Cl₁₀NbP [#2] by r2SCAN+rVV10 => Nb 4d orbital occupancy per atom 3.4, P 3p orbital occupancy per atom 2.5, Cl 3p orbital occupancy per atom 5.2, centroid of the occupied Cl 3p PDOS (E_VBM = 0) -2.19 eV
KNpO₈S₂ [#2] by r2SCAN+U => K 3p orbital occupancy per atom 6.0, centroid of the occupied K 3p PDOS (E_VBM = 0) -12.60 eV, Np 6d orbital occupancy per atom 1.1, centroid of the occupied Np 6d PDOS (E_VBM = 0) -6.16 eV, Np 5f orbital occupancy per atom 4.2, centroid of the occupied Np 5f PDOS (E_VBM = 0) -0.13 eV
Al₄Fe₃Mn [#123] by r2SCAN => Mn 3d orbital occupancy per atom 5.8, barycentre of the filled part of the Mn 3d band referenced to the Fermi energy -2.20 eV, Fe 3d orbital occupancy per atom 6.8, barycentre of the filled part of the Fe 3d band referenced to the Fermi energy -2.75 eV, Al 3p orbital occupancy per atom 2.5, barycentre of the filled part of the Al 3p band referenced to the Fermi energy -4.04 eV
AsCoGeO₆ [#15] by r2SCAN+U => As 4s orbital occupancy per atom 0.7, centroid of the occupied As 4s PDOS (E_VBM = 0) -9.74 eV, As 4p orbital occupancy per atom 1.1, centroid of the occupied As 4p PDOS (E_VBM = 0) -5.63 eV, O 2p orbital occupancy per atom 5.0, centroid of the occupied O 2p PDOS (E_VBM = 0) -3.02 eV
In2U3Se6 [C2/m] by r2SCAN+rVV10 => In 5s orbital occupancy per atom 1.9, barycentre of the filled part of the In 5s band referenced to the Fermi energy -3.64 eV, In 5p orbital occupancy per atom 0.9, U 6d orbital occupancy per atom 2.2, U 5f orbital occupancy per atom 3.0, barycentre of the filled part of the U 5f band referenced to the Fermi energy -0.73 eV
GaRhSe₃ [#62] by r2SCAN+rVV10 => Ga 4s orbital occupancy per atom 1.1, centroid of the occupied Ga 4s PDOS (E_VBM = 0) -7.14 eV, Ga 4p orbital occupancy per atom 1.7, Rh 4d orbital occupancy per atom 8.0, centroid of the occupied Rh 4d PDOS (E_VBM = 0) -2.25 eV, Se 4p orbital occupancy per atom 4.3
BaIn₂MgZn₂ [#164] by r2SCAN => In 5p orbital occupancy per atom 3.3, barycentre of the filled part of the In 5p band referenced to the Fermi energy -2.26 eV
P₂PbRb₄Se₈ [#72] by r2SCAN+rVV10 => Rb 4p orbital occupancy per atom 6.0, centroid of the occupied Rb 4p PDOS (E_VBM = 0) -10.59 eV, Pb 6s orbital occupancy per atom 2.0, centroid of the occupied Pb 6s PDOS (E_VBM = 0) -6.96 eV, Pb 6p orbital occupancy per atom 1.5, P 3p orbital occupancy per atom 3.0
RhPt9Cu2 [P4/mmm] by r2SCAN => Rh 4d orbital occupancy per atom 8.2, barycentre of the filled part of the Rh 4d band referenced to the Fermi energy -2.77 eV, Pt 5d orbital occupancy per atom 8.9, barycentre of the filled part of the Pt 5d band referenced to the Fermi energy -3.48 eV, Cu 3d orbital occupancy per atom 9.7, barycentre of the filled part of the Cu 3d band referenced to the Fermi energy -2.22 eV
La₃OS₂ [#164] by r2SCAN => La 5d orbital occupancy per atom 1.8, barycentre of the filled part of the La 5d band referenced to the Fermi energy -3.13 eV, La 4f orbital occupancy per atom 0.2, barycentre of the filled part of the La 4f band referenced to the Fermi energy -2.55 eV, O 2p orbital occupancy per atom 4.8, barycentre of the filled part of the O 2p band referenced to the Fermi energy -4.99 eV
Br₂O₁₁Te₄Zr₂ [#2] by r2SCAN+rVV10 => Br 4p orbital occupancy per atom 5.6, centroid of the occupied Br 4p PDOS (E_VBM = 0) -1.05 eV, O 2p orbital occupancy per atom 5.0, centroid of the occupied O 2p PDOS (E_VBM = 0) -3.02 eV
Br₆Li₂SbTl [#148] by r2SCAN+rVV10 => Tl 6s orbital occupancy per atom 2.0, centroid of the occupied Tl 6s PDOS (E_VBM = 0) -4.13 eV, Tl 6p orbital occupancy per atom 0.8, Sb 5s orbital occupancy per atom 2.0, centroid of the occupied Sb 5s PDOS (E_VBM = 0) -7.89 eV, Sb 5p orbital occupancy per atom 2.1
BaAuAlGe2 [I4mm] by r2SCAN => Ba 5p orbital occupancy per atom 6.0, barycentre of the filled part of the Ba 5p band referenced to the Fermi energy -13.42 eV, Au 5d orbital occupancy per atom 9.6, barycentre of the filled part of the Au 5d band referenced to the Fermi energy -5.05 eV, Al 3p orbital occupancy per atom 2.3, barycentre of the filled part of the Al 3p band referenced to the Fermi energy -3.60 eV
Gd₂O₁₄STe₄ [#2] by r2SCAN => Te 5p orbital occupancy per atom 1.9, centroid of the occupied Te 5p PDOS (E_VBM = 0) -4.04 eV, S 3p orbital occupancy per atom 1.2, centroid of the occupied S 3p PDOS (E_VBM = 0) -6.16 eV, O 2p orbital occupancy per atom 4.9, centroid of the occupied O 2p PDOS (E_VBM = 0) -2.54 eV
Sc6Ga2ON [Fm-3m] by r2SCAN => Sc 3d orbital occupancy per atom 1.8, barycentre of the filled part of the Sc 3d band referenced to the Fermi energy -2.33 eV, Ga 4s orbital occupancy per atom 1.2, barycentre of the filled part of the Ga 4s band referenced to the Fermi energy -6.88 eV, Ga 4p orbital occupancy per atom 2.8, barycentre of the filled part of the Ga 4p band referenced to the Fermi energy -2.24 eV
YPt2GaGe [P4/nmm] by r2SCAN => Y 4d orbital occupancy per atom 2.0, barycentre of the filled part of the Y 4d band referenced to the Fermi energy -2.74 eV, Pt 5d orbital occupancy per atom 9.0, barycentre of the filled part of the Pt 5d band referenced to the Fermi energy -3.96 eV, Ga 4s orbital occupancy per atom 1.1, barycentre of the filled part of the Ga 4s band referenced to the Fermi energy -7.07 eV